[HSE06] CeLuCu2O2Te2 in P4mm: theoretical lowest direct bandgap = 2.22 eV
[r2SCAN] intermetallic LaPdPtIn in P-3m1: interband ε2 at 0.5 eV = 94, interband ε2 at 0.75 eV = 49, interband ε2 at 1 eV = 26, interband ε2 at 1.25 eV = 16, interband ε2 at 1.5 eV = 13, interband ε2 at 2 eV = 8.9